r2SCAN gives MgNb2B4 [Immm] a density of 5.70 g/cm³, an energy above competing phases of 171 meV/atom, a cohesive energy of 6.11 eV/atom and a states at Fermi level of 0.31 per eV per atom.
r2SCAN+rVV10 predicts that tetragonal ZnBa2Cl6 [I4/mmm] has a density of 4.01 g/cm³ and a cohesive energy of 4.00 eV/atom.
r2SCAN+rVV10 gives orthorhombic AgLiO2 [Pnma] a density of 4.88 g/cm³ and a cohesive energy of 3.44 eV/atom.
r2SCAN gives tetragonal Ba13K2S14 [I4/m] a density of 3.85 g/cm³, an energy above competing phases of 50 meV/atom and a cohesive energy of 4.65 eV/atom.
r2SCAN+rVV10 predicts that tetragonal RhBaH2 [P4/mmm] has a density of 6.99 g/cm³, an energy above competing phases of 41 meV/atom, a cohesive energy of 3.69 eV/atom and a states at Fermi level of 0.22 per eV per atom.
r2SCAN gives orthorhombic Ti2ZrO [Cmmm] a density of 5.69 g/cm³, an energy above competing phases of -33 meV/atom, a cohesive energy of 6.03 eV/atom and a states at Fermi level of 0.57 per eV per atom.
r2SCAN+rVV10 predicts that cubic BiPdTh [F-43m] has a density of 11.35 g/cm³, an energy above competing phases of 132 meV/atom, a cohesive energy of 5.25 eV/atom and a states at Fermi level of 0.77 per eV per atom.
r2SCAN gives trigonal BeZnCaN2 [P3m1] a density of 4.32 g/cm³, an energy above competing phases of 194 meV/atom and a cohesive energy of 4.10 eV/atom.
r2SCAN+rVV10 gives hexagonal YTe [P-6m2] a density of 6.14 g/cm³, an energy above competing phases of 9 meV/atom, a cohesive energy of 4.99 eV/atom and a states at Fermi level of 0.28 per eV per atom.
r2SCAN predicts that rhombohedral CsSiBr3 [R3m] has a density of 3.65 g/cm³, an energy above competing phases of 139 meV/atom and a cohesive energy of 3.00 eV/atom.
r2SCAN+rVV10 predicts that tetragonal NaCsO [P4/nmm] has a density of 4.65 g/cm³, an energy above competing phases of -1 meV/atom and a cohesive energy of 2.88 eV/atom.
r2SCAN gives MgB2N2 [R-3m] a density of 3.40 g/cm³, an energy above competing phases of 409 meV/atom and a cohesive energy of 5.43 eV/atom.
r2SCAN predicts that M'-TaLuO4 (spin polarization neglected) has a density of 9.73 g/cm³ and a cohesive energy of 7.43 eV/atom. In the lab, TaLuO4 (phase not stated) shows a density of 9.75 g/cm³.
r2SCAN gives cubic BiHgLi [F-43m] a density of 8.45 g/cm³, a cohesive energy of 1.66 eV/atom and a states at Fermi level of 0.107 per eV per atom.
r2SCAN+rVV10 gives Li2TeO3 [P21/c] a density of 4.26 g/cm³, an energy above competing phases of 63 meV/atom and a cohesive energy of 4.12 eV/atom.
r2SCAN gives monoclinic Sb2O5 [C2/c] a density of 6.65 g/cm³, an energy above competing phases of -127 meV/atom and a cohesive energy of 4.17 eV/atom. Measurements on Sb2O5 (C2/c) find a density of 6.7 g/cm³ and a cohesive energy of 4.2 eV per atom.
r2SCAN predicts that cubic AlLiRb2F6 [Fm-3m] has a density of 4.02 g/cm³, an energy above competing phases of 20 meV/atom and a cohesive energy of 4.64 eV/atom.
r2SCAN gives AuBiAs6P8 [Pnma] a density of 4.70 g/cm³, an energy above competing phases of 18 meV/atom and a cohesive energy of 3.15 eV/atom.
r2SCAN+rVV10 gives tetragonal LiSbS2 [P41212] a density of 3.90 g/cm³ and a cohesive energy of 3.42 eV/atom.
r2SCAN+rVV10 gives trigonal GaLuI [P-3m1] a density of 7.55 g/cm³, an energy above competing phases of -21 meV/atom, a cohesive energy of 4.11 eV/atom and a states at Fermi level of 0.18 per eV per atom.
r2SCAN predicts that cubic GaAuHf [F-43m] has a density of 12.32 g/cm³, an energy above competing phases of -23 meV/atom and a cohesive energy of 4.80 eV/atom.
r2SCAN predicts that cubic Zr2Sm2O7 [Fd-3m] has a density of 6.60 g/cm³ and an energy above competing phases of -1 meV/atom. Measurements on Zr2Sm2O7 (Fd-3m) find a density of 6490 kg/m³.
r2SCAN predicts that tetragonal RhCaH [P4/mmm] has a density of 5.57 g/cm³, a cohesive energy of 3.81 eV/atom and a states at Fermi level of 0.259 per eV per atom.
r2SCAN+rVV10 predicts that monoclinic Cs2Ge2Se5 [C2/c] has a density of 4.28 g/cm³, an energy above competing phases of -25 meV/atom and a cohesive energy of 3.42 eV/atom. Measurements on Cs2Ge2Se5 (monoclinic) find a density of 4.26 g/cm³ (calculated from X-ray cell).